Simulation summary

Compound & Space group & Functional & Hole effective mass at 19° from the c* axis [m_e] & mh* (∥ b) [m_e] & Effective hole mass along a direction 19° from the a axis [m_e] \\
\hline
C18H8S6 & P2_1/c & r2SCAN+rVV10 & 4.1 & 6.0 & 48 \\